r2SCAN+rVV10 run on Fd-3m C(110) on F-43m BP(110) finished: closest atomic contact across the interface = 1.61 Å
r2SCAN+rVV10 run on L12 NbIr₃(100) on a cubic AgBr(100) substrate finished: closest atomic contact across the interface = 2.72 Å, interfacial dipole shift = -0.21 eV
r2SCAN+rVV10 run on hexagonal NbSi₂(0001) on a half-Heusler NbFeSb(110) substrate finished: closest atomic contact across the interface = 2.31 Å, interfacial dipole shift = 0.68 eV
r2SCAN+rVV10 run on tetragonal TiAl₃(101) on a rhombohedral RbDyO₂(101̄4) substrate finished: closest atomic contact across the interface = 1.82 Å, interfacial dipole shift = 3.44 eV
r2SCAN+rVV10 run on Pm-3m YMg(110) on Pnma YF3(010) finished: closest atomic contact across the interface = 2.04 Å, interfacial dipole shift = 0.61 eV
r2SCAN+rVV10 run on cubic TiW(110) [bcc (110)] on a tetragonal CdZnTe₂(100) [zincblende (110)] substrate finished: closest atomic contact across the interface = 2.58 Å, interfacial dipole shift = 0.73 eV
r2SCAN+rVV10 run on tetragonal HfSiS(001) on a cubic MgTe₂(100) substrate finished: closest atomic contact across the interface = 3.08 Å, interfacial dipole shift = 0.31 eV
r2SCAN+rVV10 run on hexagonal MgB₂(0001) on an orthorhombic ZnGeN₂(100) substrate finished: closest atomic contact across the interface = 1.59 Å, interfacial dipole shift = 1.65 eV
r2SCAN+rVV10 run on δ-NbN(100) on an orthorhombic TiP₂S₆(110) substrate finished: closest atomic contact across the interface = 2.53 Å, interfacial dipole shift = -2.06 eV
r2SCAN+rVV10 run on orthorhombic ScSi(001) on a cubic Gd₂O₃(110) substrate finished: closest atomic contact across the interface = 1.99 Å, interfacial dipole shift = 2.17 eV
r2SCAN+rVV10 run on rhombohedral NaHoS₂(101̄4) on a cubic Si(100) substrate finished: closest atomic contact across the interface = 2.27 Å
r2SCAN+rVV10 run on fcc Cu(111) on an α-BiTaO₄(110) substrate finished: closest atomic contact across the interface = 1.94 Å, interfacial dipole shift = 0.26 eV